Calculated properties

optPBE-vdW run on GdPdSn2 (P4/nmm) finished: magnetic moment = 1.76 μB per atom
TM run on FeNi2B (#62), +1% biaxial strain in the (001) plane finished: magnetic moment = 0.72 μB per atom